First-principles data

crystal  case  method  remark  log₁₀ of the equilibrium fractional surface coverage of the undissociated molecule at 250 °C, reactions excluded
amorphous SiO<sub>2</sub> with 4.1 OH/nm²  (cyclopentadienyl)tris(dimethylamido)hafnium adsorbed on a full inhibitor layer of 1,3-dimethylimidazol-2-ylidene (bound by IMe + H* → C5H9N2*; 0.7 per nm²), 1.45 nm² slab cell, gas phase at 10 Pa  transition-state theory on HSE06-D3(BJ)//r²SCAN+rVV10  not checked against measurements; one patch of a glass that a learned potential made; the slab has a lower form; with estimated vibrations  -10.6
clean W(110) surface  methoxo(methyl)bis(methylcyclopentadienyl)hafnium adsorbed on a full inhibitor layer of bis(dimethylamino)dimethylsilane (bound by SiMe2(NMe2)2 → SiC4H12N* + C2H6N*; 1.3 per nm²), 1.48 nm² slab cell, gas phase at 10 Pa  transition-state theory on optB88-vdW//r²SCAN+rVV10  not checked against measurements; with estimated vibrations  -6.5
bare Ru(0001)  bis(ethylcyclopentadienyl)ruthenium adsorbed on a full inhibitor layer of aniline (bound by aniline → C6H6N* + ½ H2; 1.9 per nm²), less one molecule per cell,, 1.57 nm² cell, gas at 10 Pa  transition-state theory on rev-vdW-DF2//r²SCAN+rVV10  not checked against measurements; with estimated vibrations  0.0
bare Cu(111)  Co(CO)3(NO) adsorbed, 0.88 nm² cell, gas at 10 Pa  transition-state theory on optB88-vdW//r²SCAN+rVV10  not checked against measurements  -9.2